DFT results

At the transition-state theory with Eckart tunneling on PW6B95-D3(BJ)//ωB97X-D3(BJ) level, the gas-phase reaction MoO2Br2 + HOSiH2OSiH2OH → MoO2(OSiH2OSiH2OH)Br + HBr (second reactant: a molecular model of a pair of neighbouring silanols; surface modeled: silica) (remark: not checked against measurements; a proton relay through the neighboring OH wasn't searched, and can be far lower; another of the model's groups binds in the highest saddle, which may lie too low) shows a log10 of the rate constant in cm³ molecule⁻¹ s⁻¹ (100 °C, high-pressure limit) of -17.8, a log10 of the rate constant in cm³ molecule⁻¹ s⁻¹ (200 °C, high-pressure limit) of -17.6, a log10 of the rate constant in cm³ molecule⁻¹ s⁻¹ (300 °C, high-pressure limit) of -17.4 and a log10 of the rate constant in cm³ molecule⁻¹ s⁻¹ (400 °C, high-pressure limit) of -17.2.
According to transition-state theory with Eckart tunneling on r2SCAN-D4//ωB97X-D3(BJ), the gas-phase reaction Hf(CH3O)(MeCp)2(CH3) + B(OH)(OSiH3)2 → Hf(OB(OSiH3)2)(CH3O)(MeCp)(CH3) + MeCpH (second reactant: a molecular model of boron's hydroxyl; surface modeled: silica; MeCpH: 1-methylcyclopentadiene) (remark: not checked against measurements; part of the path wasn't followed, so the barrier may be higher) has a log10 of the rate constant in cm³ molecule⁻¹ s⁻¹ (100 °C, high-pressure limit) of -23.2, a log10 of the rate constant in cm³ molecule⁻¹ s⁻¹ (200 °C, high-pressure limit) of -22.0, a log10 of the rate constant in cm³ molecule⁻¹ s⁻¹ (300 °C, high-pressure limit) of -21.1 and a log10 of the rate constant in cm³ molecule⁻¹ s⁻¹ (400 °C, high-pressure limit) of -20.4.
According to transition-state theory with Eckart tunneling on PW6B95-D3(BJ)//ωB97X-D3(BJ), the metathesis reaction BBr3 + AlCl3 → BBr2Cl + AlBrCl2 in the gas phase (remark: not checked against measurements; overstated, as the saddle lies below the reactants) has a log10 of the rate constant in cm³ molecule⁻¹ s⁻¹ (100 °C, high-pressure limit) of -11.3, a log10 of the rate constant in cm³ molecule⁻¹ s⁻¹ (200 °C, high-pressure limit) of -12.0, a log10 of the rate constant in cm³ molecule⁻¹ s⁻¹ (300 °C, high-pressure limit) of -12.5 and a log10 of the rate constant in cm³ molecule⁻¹ s⁻¹ (400 °C, high-pressure limit) of -12.8.
At the transition-state theory with Eckart tunneling on PBE0-D3(BJ)//ωB97X-D3(BJ) level, the gas-phase protolysis Cu(iPr-amd) + CH3OH → Cu(CH3O) + HiPr-amd (HiPr-amd: N,N'-diisopropylacetamidine, iPr-amd: N,N'-diisopropylacetamidinate) (remark: the same calculation in ωB97M-V missed its lab check on rates; in ωB97M-V at 300 °C it's limited by the products' separation, so only an upper bound; overstated, as the saddle lies below the reactants; the pair may be trapped as a complex) shows a log10 of the rate constant in cm³ molecule⁻¹ s⁻¹ (100 °C, high-pressure limit) of -17.2, a log10 of the rate constant in cm³ molecule⁻¹ s⁻¹ (200 °C, high-pressure limit) of -15.3, a log10 of the rate constant in cm³ molecule⁻¹ s⁻¹ (300 °C, high-pressure limit) of -14.1 and a log10 of the rate constant in cm³ molecule⁻¹ s⁻¹ (400 °C, high-pressure limit) of -13.2.
According to transition-state theory with Eckart tunneling on ωB97M-V//ωB97X-D3(BJ), the metathesis reaction Pt(CH2CHCH2)2 + Zn(C2H5)2 → Pt(CH2CHCH2)(C2H5) + Zn(CH2CHCH2)(C2H5) in the gas phase (remark: not checked against measurements) has a log10 of the rate constant in cm³ molecule⁻¹ s⁻¹ (100 °C, high-pressure limit) of -21.7, a log10 of the rate constant in cm³ molecule⁻¹ s⁻¹ (200 °C, high-pressure limit) of -19.9, a log10 of the rate constant in cm³ molecule⁻¹ s⁻¹ (300 °C, high-pressure limit) of -19.1 and a log10 of the rate constant in cm³ molecule⁻¹ s⁻¹ (400 °C, high-pressure limit) of -18.5.
According to transition-state theory with Eckart tunneling on CCSD(T)//ωB97X-D3(BJ) (ωB97X-V for some structures), the metathesis reaction MoCl4 + SiH2Cl2 → MoHCl3 + SiHCl3 in the gas phase (remark: not checked against measurements; its basis overbinds saddles with such heavy atoms, so the barrier is probably too low) has a log10 of the rate constant in cm³ molecule⁻¹ s⁻¹ (100 °C, high-pressure limit) of -27.4, a log10 of the rate constant in cm³ molecule⁻¹ s⁻¹ (200 °C, high-pressure limit) of -24.7, a log10 of the rate constant in cm³ molecule⁻¹ s⁻¹ (300 °C, high-pressure limit) of -23.0 and a log10 of the rate constant in cm³ molecule⁻¹ s⁻¹ (400 °C, high-pressure limit) of -21.7.
At the transition-state theory with Eckart tunneling on PBE0-D3(BJ)//ωB97X-D3(BJ) level, the gas-phase ligand exchange SiH3N(CH3)2 + Al(N(CH3)2)3 → SiH2(N(CH3)2)2 + AlH(N(CH3)2)2 (remark: not checked against measurements; a lower saddle may exist; overstated, as the saddle lies below the reactants) shows a log10 of the rate constant in cm³ molecule⁻¹ s⁻¹ (100 °C, high-pressure limit) of -16.2, a log10 of the rate constant in cm³ molecule⁻¹ s⁻¹ (200 °C, high-pressure limit) of -16.4, a log10 of the rate constant in cm³ molecule⁻¹ s⁻¹ (300 °C, high-pressure limit) of -16.5 and a log10 of the rate constant in cm³ molecule⁻¹ s⁻¹ (400 °C, high-pressure limit) of -16.5.
At the transition-state theory with Eckart tunneling on PBE0-D3(BJ)//ωB97X-D3(BJ) level, the gas-phase abstraction Ru(EtCp)(dmpd) + OH → Ru(CH3C(CH2)CHC(CH2)CH2)(EtCp) + H2O (dmpd: 2,4-dimethylpentadienyl) (remark: not checked against measurements; part of the path wasn't followed, so the barrier may be higher; overstated, as the saddle lies below the reactants) shows a log10 of the rate constant in cm³ molecule⁻¹ s⁻¹ (100 °C, high-pressure limit) of -11.4, a log10 of the rate constant in cm³ molecule⁻¹ s⁻¹ (200 °C, high-pressure limit) of -11.8, a log10 of the rate constant in cm³ molecule⁻¹ s⁻¹ (300 °C, high-pressure limit) of -12.1 and a log10 of the rate constant in cm³ molecule⁻¹ s⁻¹ (400 °C, high-pressure limit) of -12.2.
At the transition-state theory with Eckart tunneling on CCSD(T)//ωB97X-D3(BJ) level, gas-phase abstraction from MoO2Br2 by CH3 to form MoO2Br and CH3Br (remark: not checked against measurements; its basis overbinds saddles with such heavy atoms, so the barrier is probably too low) shows a log10 of the rate constant in cm³ molecule⁻¹ s⁻¹ (100 °C, high-pressure limit) of -20.2, a log10 of the rate constant in cm³ molecule⁻¹ s⁻¹ (200 °C, high-pressure limit) of -18.7, a log10 of the rate constant in cm³ molecule⁻¹ s⁻¹ (300 °C, high-pressure limit) of -17.6 and a log10 of the rate constant in cm³ molecule⁻¹ s⁻¹ (400 °C, high-pressure limit) of -16.9.
At the transition-state theory with Eckart tunneling on ωB97M-V//ωB97X-D3(BJ) level, the gas-phase reaction WF6 + Si(OSiH3)3 → WF5 + SiF(OSiH3)3 (second reactant: a molecular model of an E′ centre, which is a threefold Si with an unpaired electron; surface modeled: silica) (remark: not checked against measurements; overstated, as the saddle lies below the reactants; strong spin-orbit coupling is left out) shows a log10 of the rate constant in cm³ molecule⁻¹ s⁻¹ (100 °C, high-pressure limit) of -14.0, a log10 of the rate constant in cm³ molecule⁻¹ s⁻¹ (200 °C, high-pressure limit) of -14.0, a log10 of the rate constant in cm³ molecule⁻¹ s⁻¹ (300 °C, high-pressure limit) of -13.9 and a log10 of the rate constant in cm³ molecule⁻¹ s⁻¹ (400 °C, high-pressure limit) of -13.9.
At the transition-state theory with Eckart tunneling on r2SCAN-D4//ωB97X-D3(BJ) (ωB97X-V for some structures) level, the gas-phase reaction MoO2Br2 + Si(NH2)4 → MoO(NHSi(NH2)3)(OH)Br2 (second reactant: a molecular model of an amino group; surface modeled: silicon nitride) (remark: not checked against measurements; another of the model's groups binds in the highest saddle, which may lie too low) shows a log10 of the rate constant in cm³ molecule⁻¹ s⁻¹ (100 °C, high-pressure limit) of -22.1, a log10 of the rate constant in cm³ molecule⁻¹ s⁻¹ (200 °C, high-pressure limit) of -20.8, a log10 of the rate constant in cm³ molecule⁻¹ s⁻¹ (300 °C, high-pressure limit) of -19.9 and a log10 of the rate constant in cm³ molecule⁻¹ s⁻¹ (400 °C, high-pressure limit) of -19.3.
At the transition-state theory with Eckart tunneling on r2SCAN-D4//ωB97X-D3(BJ) level, the metathesis reaction SiF4 + Zn(C2H5)2 → SiF3CH2CH3 + Zn(C2H5)F in the gas phase (remark: not checked against measurements) shows a log10 of the rate constant in cm³ molecule⁻¹ s⁻¹ (100 °C, high-pressure limit) of -25.1, a log10 of the rate constant in cm³ molecule⁻¹ s⁻¹ (200 °C, high-pressure limit) of -22.9, a log10 of the rate constant in cm³ molecule⁻¹ s⁻¹ (300 °C, high-pressure limit) of -21.5 and a log10 of the rate constant in cm³ molecule⁻¹ s⁻¹ (400 °C, high-pressure limit) of -20.4.
At the transition-state theory with Eckart tunneling on PW6B95-D3(BJ)//ωB97X-D3(BJ) level, the gas-phase abstraction Ru(C6H6)(chd) + CH3 → Ru(cyclo[CH2CHCHCHCHCH])(C6H6) + CH4 (chd: 1,3-cyclohexadiene) (remark: not checked against measurements) shows a log10 of the rate constant in cm³ molecule⁻¹ s⁻¹ (100 °C, high-pressure limit) of -16.6, a log10 of the rate constant in cm³ molecule⁻¹ s⁻¹ (200 °C, high-pressure limit) of -16.1, a log10 of the rate constant in cm³ molecule⁻¹ s⁻¹ (300 °C, high-pressure limit) of -15.6 and a log10 of the rate constant in cm³ molecule⁻¹ s⁻¹ (400 °C, high-pressure limit) of -15.3.
According to transition-state theory with Eckart tunneling on PW6B95-D3(BJ)//ωB97X-D3(BJ), the addition reaction MoO2Cl2 + H2 → MoH(O)(OH)Cl2 in the gas phase (remark: not checked against measurements; may be far slower at low pressure) has a log10 of the rate constant in cm³ molecule⁻¹ s⁻¹ (100 °C, high-pressure limit) of -35.6, a log10 of the rate constant in cm³ molecule⁻¹ s⁻¹ (200 °C, high-pressure limit) of -30.9, a log10 of the rate constant in cm³ molecule⁻¹ s⁻¹ (300 °C, high-pressure limit) of -27.6 and a log10 of the rate constant in cm³ molecule⁻¹ s⁻¹ (400 °C, high-pressure limit) of -25.3.
According to transition-state theory with Eckart tunneling on ωB97M-V//ωB97X-D3(BJ), the formation of MoI3 and HI from MoI4 and a free H atom via gas-phase abstraction (remark: not checked against measurements; in ωB97M-V at 300 °C it's limited by collisions, so only an upper bound; a lower saddle may exist; overstated, as the saddle lies below the reactants) has a log10 of the rate constant in cm³ molecule⁻¹ s⁻¹ (100 °C, high-pressure limit) of -8.7, a log10 of the rate constant in cm³ molecule⁻¹ s⁻¹ (200 °C, high-pressure limit) of -8.6, a log10 of the rate constant in cm³ molecule⁻¹ s⁻¹ (300 °C, high-pressure limit) of -8.6 and a log10 of the rate constant in cm³ molecule⁻¹ s⁻¹ (400 °C, high-pressure limit) of -8.5.
According to transition-state theory with Eckart tunneling on CCSD(T)//ωB97X-D3(BJ), the reaction of TiF4 with HI to form TiF3I and HF in the gas phase (remark: the same calculation in ωB97M-V missed its lab check on rates; its basis overbinds saddles with such heavy atoms, so the barrier is probably too low) has a log10 of the rate constant in cm³ molecule⁻¹ s⁻¹ (100 °C, high-pressure limit) of -21.7, a log10 of the rate constant in cm³ molecule⁻¹ s⁻¹ (200 °C, high-pressure limit) of -19.8, a log10 of the rate constant in cm³ molecule⁻¹ s⁻¹ (300 °C, high-pressure limit) of -18.5 and a log10 of the rate constant in cm³ molecule⁻¹ s⁻¹ (400 °C, high-pressure limit) of -17.6.
According to transition-state theory with Eckart tunneling on PBE0-D3(BJ)//ωB97X-D3(BJ), the formation of RhH(CH2CHCH2)Cl(CO)2 from Rh(CH2CHCH2)(CO)2 and HCl by gas-phase oxidative addition (remark: the same calculation in ωB97M-V missed its lab check on rates; may be far slower at low pressure) has a log10 of the rate constant in cm³ molecule⁻¹ s⁻¹ (100 °C, high-pressure limit) of -20.8, a log10 of the rate constant in cm³ molecule⁻¹ s⁻¹ (200 °C, high-pressure limit) of -19.2, a log10 of the rate constant in cm³ molecule⁻¹ s⁻¹ (300 °C, high-pressure limit) of -18.1 and a log10 of the rate constant in cm³ molecule⁻¹ s⁻¹ (400 °C, high-pressure limit) of -17.3.
At the transition-state theory with Eckart tunneling on CCSD(T)//ωB97X-D3(BJ) level, the addition reaction RuO4 + NH3 → RuO2(NH2O)(OH) in the gas phase (remark: not checked against measurements; a large T1 diagnostic; part of the path wasn't followed, so the barrier may be higher; may be far slower at low pressure; its basis overbinds saddles with such heavy atoms, so the barrier is probably too low) shows a log10 of the rate constant in cm³ molecule⁻¹ s⁻¹ (100 °C, high-pressure limit) of -26.7, a log10 of the rate constant in cm³ molecule⁻¹ s⁻¹ (200 °C, high-pressure limit) of -23.8, a log10 of the rate constant in cm³ molecule⁻¹ s⁻¹ (300 °C, high-pressure limit) of -21.8 and a log10 of the rate constant in cm³ molecule⁻¹ s⁻¹ (400 °C, high-pressure limit) of -20.4.
According to transition-state theory with Eckart tunneling on ωB97M-V//ωB97X-D3(BJ), the gas-phase ligand exchange Cu(acac)2 + Zn(C2H5)2 → Cu(C2H5)(acac) + Zn(C2H5)(acac) (acac: acetylacetonate) (remark: not checked against measurements; overstated, as the saddle lies below the reactants) has a log10 of the rate constant in cm³ molecule⁻¹ s⁻¹ (100 °C, high-pressure limit) of -13.2, a log10 of the rate constant in cm³ molecule⁻¹ s⁻¹ (200 °C, high-pressure limit) of -13.9, a log10 of the rate constant in cm³ molecule⁻¹ s⁻¹ (300 °C, high-pressure limit) of -14.2 and a log10 of the rate constant in cm³ molecule⁻¹ s⁻¹ (400 °C, high-pressure limit) of -14.5.
According to transition-state theory with Eckart tunneling on r2SCAN-D4//ωB97X-D3(BJ), the gas-phase reaction Mo(CO)5 + Si(NH2)4 → MoH(NHSi(NH2)3)(CO)5 (second reactant: a molecular model of an amino group; surface modeled: silicon nitride) (remark: not checked against measurements; the pair has a much lower bound form, so the molecule may stay on the site instead) has a log10 of the rate constant in cm³ molecule⁻¹ s⁻¹ (100 °C, high-pressure limit) of -27.0, a log10 of the rate constant in cm³ molecule⁻¹ s⁻¹ (200 °C, high-pressure limit) of -24.4, a log10 of the rate constant in cm³ molecule⁻¹ s⁻¹ (300 °C, high-pressure limit) of -22.7 and a log10 of the rate constant in cm³ molecule⁻¹ s⁻¹ (400 °C, high-pressure limit) of -21.5.
According to transition-state theory with Eckart tunneling on ωB97M-V//ωB97X-D3(BJ), the gas-phase reaction HfCp2Cl2 + SiH3OH → Hf(OSiH3)CpCl2 + CpH (second reactant: a molecular model of a lone silanol, in its smallest model; surface modeled: silica) (remark: not checked against measurements; part of the path wasn't followed, so the barrier may be higher) has a log10 of the rate constant in cm³ molecule⁻¹ s⁻¹ (100 °C, high-pressure limit) of -23.6, a log10 of the rate constant in cm³ molecule⁻¹ s⁻¹ (200 °C, high-pressure limit) of -21.9, a log10 of the rate constant in cm³ molecule⁻¹ s⁻¹ (300 °C, high-pressure limit) of -20.7 and a log10 of the rate constant in cm³ molecule⁻¹ s⁻¹ (400 °C, high-pressure limit) of -19.9.
At the transition-state theory with Eckart tunneling on ωB97M-V//ωB97X-D3(BJ) level, gas-phase abstraction from AlF3 by CH3 to form AlF2 and CH3F shows a log10 of the rate constant in cm³ molecule⁻¹ s⁻¹ (100 °C, high-pressure limit) of -39.3, a log10 of the rate constant in cm³ molecule⁻¹ s⁻¹ (200 °C, high-pressure limit) of -33.5, a log10 of the rate constant in cm³ molecule⁻¹ s⁻¹ (300 °C, high-pressure limit) of -29.8 and a log10 of the rate constant in cm³ molecule⁻¹ s⁻¹ (400 °C, high-pressure limit) of -27.1.
At the transition-state theory with Eckart tunneling on r2SCAN-D4//ωB97X-D3(BJ) level, the gas-phase ligand exchange ZrF4 + Si2H6 → ZrHF3 + SiH3SiH2F (remark: not checked against measurements) shows a log10 of the rate constant in cm³ molecule⁻¹ s⁻¹ (100 °C, high-pressure limit) of -27.0, a log10 of the rate constant in cm³ molecule⁻¹ s⁻¹ (200 °C, high-pressure limit) of -24.3, a log10 of the rate constant in cm³ molecule⁻¹ s⁻¹ (300 °C, high-pressure limit) of -22.5 and a log10 of the rate constant in cm³ molecule⁻¹ s⁻¹ (400 °C, high-pressure limit) of -21.2.
At the transition-state theory with Eckart tunneling on PBE0-D3(BJ)//ωB97X-D3(BJ) level, the gas-phase reaction HfCl4 + cyclo[NHSiH2NHSiH2] → Hf(NHSiH2NHSiH2Cl)Cl3 (second reactant: a molecular model of a silazane ring of two Si; surface modeled: silicon nitride) (remark: not checked against measurements; a structure keeps a stray imaginary mode; overstated, as the saddle lies below the reactants) shows a log10 of the rate constant in cm³ molecule⁻¹ s⁻¹ (100 °C, high-pressure limit) of -11.6, a log10 of the rate constant in cm³ molecule⁻¹ s⁻¹ (200 °C, high-pressure limit) of -12.3, a log10 of the rate constant in cm³ molecule⁻¹ s⁻¹ (300 °C, high-pressure limit) of -12.7 and a log10 of the rate constant in cm³ molecule⁻¹ s⁻¹ (400 °C, high-pressure limit) of -13.0.